Computed values

We ran HSE06+BSE on dilithium peroxide (LiO) (space group No. 136) (uniaxial strain ε = +0.8% along [100]) and found that its lowest direct exciton binding energy is 3.846 eV and its spectral position of the lowest-energy bright exciton is 4.940 eV.
We ran r2SCAN meta-GGA on Ga2Sc (space group No. 63) and found that its lowest zone-center optical phonon frequency (negative if imaginary) is 43.80 cm-1.
We ran r2SCAN meta-GGA on Cd3O4Sr (space group No. 221) (remark: without LO-TO splitting) and found that its top zone-centre optical mode is 449 cm-1.
We ran SevenNet-l3i5 (machine-learned potential) on Ag2Au3 (space group No. 12) ((001) biaxial strain, ε = -2.4%) and found that its energy difference ΔE with respect to the unstrained lattice is 5.594 meV per atom and its average in-plane normal stress (+ tensile, − compressive) is -2.143 GPa.